Zr3Ir2AuAl3 [P-62m], (10-10) surface, 6.3 Å film by PBEsol -> N(E) within ~0.2 eV of E$_{F}$ 0.826 states/eV per atom
tetragonal MnFeGa [I4mm, no. 107], (110) slab, film thickness 3.7 Å by r²SCAN -> N(E) within ~0.2 eV of E$_{F}$ 0.587 states/eV per atom, spin polarization P close to the Fermi level -19.79 %, max. atomic spin moment m$_{s}$ 4.097 μB
orthorhombic Sr$_{2}$Au$_{2}$Bi [Cmmm, no. 65] by mTASK -> N(E) within ~0.2 eV of E$_{F}$ 0.234 states/eV per atom
Y$_{2}$NBi, (100) film, ≈11-Å-thick layer, indices in the ordered crystal's lattice basis by r²SCAN -> N(E) within ~0.2 eV of E$_{F}$ 0.102 states/eV per atom
tetragonal Sr$_{4}$ZnIn$_{3}$ [P4/mmm, no. 123], (110) slab, film thickness 5.6 Å by SOGGA (remark: doubtful) -> N(E) within ~0.2 eV of E$_{F}$ 0.809 states/eV per atom
tetragonal KRh$_{2}$P$_{2}$ [I4/mmm, no. 139], (101) slab, film thickness 3.7 Å by PBEsol -> N(E) within ~0.2 eV of E$_{F}$ 0.905 states/eV per atom
rhombohedral BaZn$_{2}$Al [R3m, no. 160], (11-20) slab, film thickness 8.7 Å by rMS-RPBEl (remark: doubtful) -> N(E) within ~0.2 eV of E$_{F}$ 0.452 states/eV per atom
hexagonal MgCu$_{3}$Ga$_{2}$ [P6$_{3}$/mmc, no. 194], (10-10) slab, film thickness 7.2 Å by HSE06 (remark: doubtful) -> N(E) within ~0.2 eV of E$_{F}$ 0.337 states/eV per atom
trigonal GdAl$_{2}$Si$_{2}$ [P-3m1, no. 164] by HSE06 -> N(E) within ~0.2 eV of E$_{F}$ 0.276 states/eV per atom, spin polarization P close to the Fermi level 18.81 %, max. atomic spin moment m$_{s}$ 7.131 μB
tetragonal ZrTi$_{2}$C$_{3}$ [I4/mmm, no. 139] by BEEF-vdW -> N(E) within ~0.2 eV of E$_{F}$ 0.143 states/eV per atom
tetragonal SrLa$_{5}$In$_{4}$ [P4/mmm, no. 123] by PBEsol -> N(E) within ~0.2 eV of E$_{F}$ 0.890 states/eV per atom, Hill-averaged shear modulus G$_{H}$ 16.14 GPa, VRH-averaged elastic modulus E 42.01 GPa, elastic stiffness constant C$_{11}$ 47.73 GPa, elastic stiffness constant C$_{12}$ 27.19 GPa, elastic stiffness constant C$_{13}$ 31.56 GPa
tetragonal ScHfP$_{2}$ [I4$_{1}$/amd, no. 141] by LDA -> N(E) within ~0.2 eV of E$_{F}$ 0.341 states/eV per atom
Ta4MnSi [P4/mcc], (101) surface, 3.9 Å film by LDA -> N(E) within ~0.2 eV of E$_{F}$ 0.985 states/eV per atom
hexagonal Be$_{2}$Hf [P6/mmm, no. 191], (11-20) slab, film thickness 15.1 Å by MS0 -> N(E) within ~0.2 eV of E$_{F}$ 0.764 states/eV per atom
Heusler TiCu$_{2}$Al, (110) slab, film thickness 6.3 Å by HISS -> N(E) within ~0.2 eV of E$_{F}$ 0.525 states/eV per atom
SrRh$_{2}$Zn, (11-20) film, film thickness ~11 Å, plane indexed on the ordered lattice, Co replacing the outermost Rh atoms by PBEsol -> N(E) within ~0.2 eV of E$_{F}$ 0.920 states/eV per atom, spin polarization P close to the Fermi level -52.52 %, max. atomic spin moment m$_{s}$ 1.595 μB
In2AlSb3 [Cm], (010) surface, 11.5 Å film by HSE06 -> N(E) within ~0.2 eV of E$_{F}$ 0.359 states/eV per atom
tetragonal ordered LaIn$_{0.5}$Ga$_{0.5}$ [P4/mmm, no. 123], (110) slab, film thickness 5.4 Å by HISS+SOC (remark: doubtful) -> N(E) within ~0.2 eV of E$_{F}$ 0.490 states/eV per atom
tetragonal NdNiSb$_{2}$ [P4/nmm, no. 129], (100) slab, film thickness 4.3 Å by PBEsol+SOC -> N(E) within ~0.2 eV of E$_{F}$ 1.408 states/eV per atom, max. atomic spin moment m$_{s}$ 3.100 μB
cubic palladium phosphide sulfide [P2$_{1}$3, no. 198], (001) slab, film thickness 14.5 Å by LDA -> N(E) within ~0.2 eV of E$_{F}$ 0.356 states/eV per atom
Hf2RhZn, (110) film, about 9 Å thick, with Cu for the outermost Rh by HSE06 -> N(E) within ~0.2 eV of E$_{F}$ 0.714 states/eV per atom
tetragonal Mg$_{2}$Hf$_{2}$Ti [I4/mmm, no. 139] by r2SCAN+SOC -> N(E) within ~0.2 eV of E$_{F}$ 0.645 states/eV per atom
tetragonal RhCo$_{3}$ [P4/mmm, no. 123] by OFR2 -> N(E) within ~0.2 eV of E$_{F}$ 1.151 states/eV per atom, avg. Fermi velocity v$_{F}$ 3.227 10⁵ m/s, spin polarization P close to the Fermi level -50.10 %, max. atomic spin moment m$_{s}$ 1.772 μB
MgSc2B6, (10-10) film, about 14 Å thick ({11-20} on the underlying hexagonal axes) by LDA -> N(E) within ~0.2 eV of E$_{F}$ 0.240 states/eV per atom